DFT results

[ωB97M-V/SMD//B3LYP-D4 with 12 explicit outer waters] complex formation in water (C4H2O4²⁻ + [Ru(H2O)6]³⁺ ⇌ [Ru(C4H3O4)(OH)(H2O)4]⁺ + H2O), ligand, in any protonation state: maleate (remark: this method missed its lab check; the method's mean absolute error on like measurements is 1.8 log units): binding constant expressed as log10 K at 25 °C = 6.8, standard Gibbs energy of reaction (ΔrG°) at 25 °C = -38.7 kJ mol⁻¹
[DLPNO-CCSD(T)/CBS//B3LYP-D4 plus ωB97M-V/SMD solvation with no outer waters] the aqueous equilibrium [Ga(NH3)5(H2O)]³⁺ + NH3 ⇌ [Ga(NH3)6]³⁺ + H2O (remark: the same calculation in ωB97M-V/SMD missed its lab check; the method's mean absolute error on like measurements is 9.5 log units): binding constant expressed as log10 K at 25 °C = 4.2
[PBE0-D3(BJ)/SMD//B3LYP-D4 with no outer waters] reaction [Fe(NO3)2(H2O)4]⁺ + NO3⁻ ⇌ [Fe(NO3)3(H2O)2] + 2 H2O in aqueous solution, ligand, in any protonation state: nitrate (remark: the same calculation in ωB97M-V/SMD missed its lab check; the method's mean absolute error on like measurements is 8.8 log units): binding constant expressed as log10 K at 25 °C = 5.0
[LC-ωPBE-D3(BJ)/SMD//B3LYP-D4 with no outer waters] ligand substitution [Ru(H2O)6]³⁺ + C3H5O3⁻ → [Ru(C3H5O3)(H2O)4]²⁺ + 2 H2O in water, ligand, in any protonation state: L-lactate (remark: the same calculation in ωB97M-V/SMD missed its lab check; the method's mean absolute error on like measurements is 8.8 log units): binding constant expressed as log10 K at 25 °C = 14.8